Simulation summary

Q: What does MACE-MPA-0 (machine-learned potential) give for CuMnSb (No. 119) (biaxial ε∥ = +2%, (001) plane)?
A: The E(ε) − E(0) is 4.099 meV per atom and the ⟨σ∥⟩ (tension positive) is 1.710 GPa.

Task: estimate the AM05 result for alpha-quartz silicon dioxide (uniaxially strained by +3% along [11̄00], zero transverse strain).
Answer: E(ε) − E(0) 2.665 meV per atom and uniaxial stress (+ tensile, − compressive) 2.673 GPa

Q: What does SevenNet-0 (machine-learned potential) give for a 2D form of tantalum(IV) sulfide (TaS₂) (-1% in-plane biaxial strain)?
A: The E(ε) − E(0) is 1.948 meV per atom and the mean normal membrane stress (tension positive) is -0.985 N/m.

Q: What does PET-OMat-S+D3(BJ) (machine-learned potential) give for Zn2SSe (P-4m2) (+2.4% biaxial strain in the (110) plane)?
A: The E(ε) − E(0) is 5.774 meV per atom and the ⟨σ∥⟩ (tension positive) is 1.792 GPa.

Task: estimate the CHGNet 0.3.0 (machine-learned potential) result for CeB₃C₃ (No. 160) (+3% (0001) biaxial strain, out-of-plane dimension fixed) (remark: doubtful: it relaxed to a cell whose proportions differ from the given one's by over 8%).
Answer: E(ε) − E(0) 13.52 meV per atom and ⟨σ∥⟩ (tension positive) 7.037 GPa

Task: estimate the SevenNet-0 (machine-learned potential) result for MnSiO₄ (No. 65) (biaxial ε∥ = +0.5%, (001) plane).
Answer: E(ε) − E(0) 0.542 meV per atom and ⟨σ∥⟩ (tension positive) 1.937 GPa

Task: estimate the SevenNet-0 (machine-learned potential) result for CoAuSn₈ (No. 21) (uniaxial strain ∥ [100]: -3%).
Answer: E(ε) − E(0) 2.231 meV per atom and uniaxial stress (+ tensile, − compressive) -0.962 GPa

Task: estimate the PET-OMAD-S (machine-learned potential) result for SnSi₃CGe₃ (No. 8) (biaxial ε∥ = -1.5%, (010) plane).
Answer: E(ε) − E(0) 3.967 meV per atom and ⟨σ∥⟩ (tension positive) -2.246 GPa

Q: What does rev-vdW-DF2 give for SnGeSb₄Te₈ (No. 10) (uniaxial strain ∥ [100]: +1.5%)?
A: The E(ε) − E(0) is 1.164 meV per atom and the uniaxial stress (+ tensile, − compressive) is 0.784 GPa.

Q: What does rigid-ion Morse (force field) give for Mg2GeSiO6 (R3) (+2% biaxial strain in the (0001) plane, other dimensions held)?
A: The E(ε) − E(0) is 12.23 meV per atom and the ⟨σ∥⟩ (tension positive) is 9.724 GPa.

Task: estimate the SevenNet-l3i5 (machine-learned potential) result for W₂MoO₉ (No. 65) (biaxial ε∥ = +1.2%, (001) plane).
Answer: E(ε) − E(0) 5.623 meV per atom and ⟨σ∥⟩ (tension positive) 4.706 GPa

Q: What does PBEsol give for Sn4S5Se3 (Cm) (-1% biaxial strain in the (001) plane)?
A: The E(ε) − E(0) is 1.492 meV per atom and the ⟨σ∥⟩ (tension positive) is -0.950 GPa.

Task: estimate the PET-OMat-S (machine-learned potential) result for CoCu2Al2 (R3m) (+2% biaxial strain in the (0001) plane, other dimensions held).
Answer: E(ε) − E(0) 8.428 meV per atom and ⟨σ∥⟩ (tension positive) 4.829 GPa

Q: What does PET-OMAD-S (machine-learned potential) give for TiRuV4W2O20 (Pm) (+2.4% uniaxial strain along [001])?
A: The E(ε) − E(0) is 2.688 meV per atom and the uniaxial stress (+ tensile, − compressive) is 2.426 GPa.

Q: What does r²SCAN+D3(BJ) give for HfTiSe4 (P-3m1) (+1% uniaxial strain along [11-20])?
A: The E(ε) − E(0) is 0.748 meV per atom and the uniaxial stress (+ tensile, − compressive) is 1.141 GPa.

Task: estimate the SevenNet-0 (machine-learned potential) result for Y3ScCu4 (Im-3m) (+0.5% biaxial strain in the (111) plane).
Answer: E(ε) − E(0) 0.323 meV per atom and ⟨σ∥⟩ (tension positive) 0.515 GPa

Q: What does PBE give for InGaTe₂ (No. 140) (biaxial ε∥ = +2.4%, (001) plane)?
A: The E(ε) − E(0) is 4.244 meV per atom and the ⟨σ∥⟩ (tension positive) is 0.816 GPa.

Q: What does SevenNet-l3i5 (machine-learned potential) give for InSbSeTe₂ (No. 44) (biaxial ε∥ = +2.4%, (001) plane)?
A: The E(ε) − E(0) is 5.596 meV per atom and the ⟨σ∥⟩ (tension positive) is 1.174 GPa.

Task: estimate the PET-OMAD-S (machine-learned potential) result for GeSi₄C₅ (No. 8) (uniaxial strain ∥ [010]: +3%).
Answer: E(ε) − E(0) 11.55 meV per atom and uniaxial stress (+ tensile, − compressive) 11.56 GPa

Task: estimate the PET-OMat-S (machine-learned potential) result for LaIrSi₃ (No. 107) (biaxial ε∥ = -1%, (001) plane).
Answer: E(ε) − E(0) 2.339 meV per atom and ⟨σ∥⟩ (tension positive) -2.132 GPa

Task: estimate the GFN1-xTB (tight binding) result for Sn3Ge3Si4 (Imm2) (-0.75% biaxial strain in the (001) plane).
Answer: E(ε) − E(0) 0.880 meV per atom and ⟨σ∥⟩ (tension positive) -0.658 GPa

Task: estimate the PET-OMat-S (machine-learned potential) result for Sn₂GeTe₃ (No. 164) (uniaxial strain ∥ [11̄00]: +1.6%).
Answer: E(ε) − E(0) 0.915 meV per atom and uniaxial stress (+ tensile, − compressive) 0.607 GPa

Task: estimate the CHGNet 0.3.0 (machine-learned potential) result for tetragonal rutile vanadium dioxide (applied [001]–[110] shear of +1.5%) (remark: doubtful: it relaxed to a cell whose proportions differ from the given one's by over 8%).
Answer: E(ε) − E(0) 0.396 meV per atom and shear component of the stress tensor 0.864 GPa

Q: What does PET-OMAD-S (machine-learned potential) give for titanium mononitride (TiN) (uniaxial strain ∥ [001]: -1.5%)?
A: The E(ε) − E(0) is 3.774 meV per atom and the uniaxial stress (+ tensile, − compressive) is -8.929 GPa.

Q: What does r²SCAN+D3(BJ) give for LiCuBr2 (P-4m2) (+1.5% biaxial strain in the (001) plane)?
A: The E(ε) − E(0) is 0.646 meV per atom and the ⟨σ∥⟩ (tension positive) is 0.297 GPa.

Task: estimate the rigid-ion Morse (force field) result for cassiterite (stannic oxide) (+3% (001) biaxial strain, out-of-plane dimension fixed).
Answer: E(ε) − E(0) 30.02 meV per atom and ⟨σ∥⟩ (tension positive) 12.37 GPa

Task: estimate the PBEsol result for TiW (No. 65) (uniaxial strain ∥ [010]: +3%) (remark: doubtful).
Answer: E(ε) − E(0) 9.127 meV per atom

Q: What does PBE give for Na₅LiF₆ (No. 12) (uniaxial strain ∥ [100]: -0.5%)?
A: The E(ε) − E(0) is 0.126 meV per atom and the uniaxial stress (+ tensile, − compressive) is -0.372 GPa.

Task: estimate the MACE-MPA-0 (machine-learned potential) result for Ti2WMoSi4 (Pmm2) (-3% biaxial strain in the (001) plane) (remark: doubtful: it relaxed to a cell whose proportions differ from the given one's by over 8%).
Answer: E(ε) − E(0) 13.33 meV per atom and ⟨σ∥⟩ (tension positive) -0.667 GPa

Q: What does PBEsol give for SnGe2O6 (C2/c) (+1% biaxial strain in the (001) plane)?
A: The E(ε) − E(0) is 1.311 meV per atom and the ⟨σ∥⟩ (tension positive) is 1.546 GPa.

Task: estimate the PBE result for LiLaPbP₂ (No. 47) (biaxial ε∥ = -2.25%, (001) plane) (remark: doubtful).
Answer: E(ε) − E(0) 10.74 meV per atom

Q: What does PET-OMat-S (machine-learned potential) give for AsMn₂SbO₆ (No. 160) (biaxial ε∥ = -1.5%, (0001) plane)?
A: The E(ε) − E(0) is 4.123 meV per atom and the ⟨σ∥⟩ (tension positive) is -3.281 GPa.